| crystal | space group | case | functional | result | experiment |
|---|---|---|---|---|---|
| cadmium diiodide | - | isolated sheet, biaxial in-plane strain ε = +4% | DFT-PBEsol | theoretical minimum direct band gap 2.690 eV | - |
| tetragonal Ruddlesden-Popper Sr3Hf2O7 | - | - | DFT-PBE | orientationally averaged effective hole mass (harmonic average) 1.404 m₀ | - |
| double perovskite Rb2AgSbCl6 | - | (111) plane strained biaxially by +2.4% | DFT-r2SCAN | V/N 30.4 Å³ per atom | - |
| MoPt2 | Immm | (001) plane strained biaxially by +2.4%, remaining dimensions unchanged | DFT-PBE | density of states within about 0.2 eV of the Fermi energy 0.700 states/eV per atom; mean Fermi velocity ⟨vF⟩ 4.744 10⁵ m/s; energy relative to the unstrained structure 33.04 meV/atom; mean biaxial stress (tension positive) 13.55 GPa | - |
| Janus SnSSe | - | - | PBE+D3(BJ) | shear modulus (VRH average) 21.18 GPa; Young's modulus (Voigt–Reuss–Hill average) 52.81 GPa; second-order elastic constant C11 113.1 GPa; second-order elastic constant C12 30.58 GPa; second-order elastic constant C13 15.39 GPa | - |
| sodium iodide | Fm-3m | - | GW (G₀W₀@PBE) | theoretical Eg 5.65 eV | band gap = 5.9 eV (rock salt, mostly low-temperature values) |
| HfZr | P-6m2 | - | DFT-PBEsol | V/N 22.0 Å³ per atom | - |
| FeCoPtNi | Pmmm | (001) plane strained biaxially by +1% | DFT-PBEsol | V/N 12.1 Å³ per atom | - |
| Ta4V2C3N3 | P-62m | - | SevenNet-l3i5 (machine-learned potential) | shear modulus (VRH average) 124.1 GPa; Young's modulus (Voigt–Reuss–Hill average) 322.7 GPa; second-order elastic constant C11 383.1 GPa; second-order elastic constant C12 160.9 GPa; second-order elastic constant C13 175.3 GPa; second-order elastic constant C33 726.1 GPa | - |
| InB2AlP4 | Amm2 | under uniaxial strain of +1% in the [001] direction | DFT-PBE | V/N 17.2 Å³ per atom | - |
| PbTe | Fm-3m | - | DFT (LDA) | theoretical minimum direct band gap 0.576 eV | smallest direct gap = 0.32 eV (rocksalt, 300 K, direct) |
| La2MnFeO6 | Fm-3m | - | DFT-PBE | lattice constant a 7.800 Å; crystallographic density Dx 6.783 g/cc; average distance from each atom to its closest neighbor 2.090 Å | - |